First-principles data

Q: What does r2SCAN give for orthorhombic Sr4PtAu3 (Pmm2)?
A: The average interband contribution to Im(ε) in the 800–2500 nm range is 15.

Task: estimate the r2SCAN result for rhombohedral YPdCu2Ga4 (R-3m).
Answer: average interband contribution to Im(ε) in the 800–2500 nm range 31